First-principles data

* adsorbate-free α-quartz SiO2(0001) closed by ≡Si-O-Si≡ bridges, band of the rock of CH3 bonded to N (the 3rd highest in wavenumber of 4 such; one mode per cell) at the reacting site after the step SiMe3(NMe2) → SiMe3* + NMe2*, cell area 1.4 nm²: rev-vdW-DF2 (remark: such values missed their lab check in r2SCAN+rVV10; the product may have lower forms) harmonic vibrational frequency 1084 cm^-1